Computed values

formula; space group; functional; DOS within ~0.2 eV of EF [states/eV per atom]
Pd₆Ag₂B; Fm3̄m; HSEsol; 0.246